DFT results

Compound	Symmetry	System	Functional	Remark	Calculated band gap [eV]
Ag2SiSeTe2	#36	-	HSE	-	1.09
Ga2PbBr6	#146	(0001) in-plane biaxial strain of -4.5%, no out-of-plane cell relaxation	GGA-PBEsol	-	2.56
RuPdSi	P4/nmm	-	HSE12s	doubtful: it relaxed to a cell whose proportions differ from the given one's by over 8%	0.00
RbYTe2	P-3m1	-	DFT-LDA	-	1.28
MgCu2SbS4	#121	-	HSE	-	0.00
InWN3	#11	-	HSEsol	-	1.99
Sn5SSe3Te	R3m	-0.75% uniaxial strain along [0001]	HISS	doubtful: the k-points may have missed a band edge, or a crossing of bands	0.42
SiGe5	P63mc	-	HSE	-	0.59
Mo5WCo2	P-4m2	-	GGA-PBEsol	-	0.00
TaMoB2	#38	-	HSE	-	0.00
AgCuHgSnS4	I-4	+1% biaxial strain in the (100) plane	HSE	-	0.80
WF5	#15	-	MS-PBEl	-	0.00